| Formula | Symmetry | Method | Average altermagnetic splitting ⟨ΔE⟩ from HSE06 [eV] |
|---|---|---|---|
| Cu2Mn2SiTe5 | C2 | a study of an altermagnet's splitting in HSE06 (with r2SCAN's k-mesh correction) | 0.029 |
| Mn(OH)3 | P212121 | a test of r2SCAN+U+rVV10's magnetic order (no splitting calculated) | 0.000 |
| MnO2 | P42/m | a study of an altermagnet's splitting in HSE06 (with r2SCAN+U's k-mesh correction) | 0.042 |
| FeCrO(PO4) | C2/c | a study of an altermagnet's splitting in HSE06 (with r2SCAN+U's k-mesh correction) | 0.077 |